When the gas-phase proton-transfer reaction Nb(NH2)3F2 + NH3 → Nb(NH2)4F + HF is calculated with collision-limit rate theory on CCSD(T)//ωB97X-D3(BJ) (remark: the same calculation in ωB97M-V missed its lab check on rates; no saddle was found, and the real rate may be far lower), the common logarithm of an upper bound on the second-order rate coefficient in cm³ molecule⁻¹ s⁻¹ at 100 °C in the infinite-pressure limit is -22.2, the common logarithm of an upper bound on the second-order rate coefficient in cm³ molecule⁻¹ s⁻¹ at 200 °C in the infinite-pressure limit is -19.5, the common logarithm of an upper bound on the second-order rate coefficient in cm³ molecule⁻¹ s⁻¹ at 300 °C in the infinite-pressure limit is -17.7 and the common logarithm of an upper bound on the second-order rate coefficient in cm³ molecule⁻¹ s⁻¹ at 400 °C in the infinite-pressure limit is -16.4.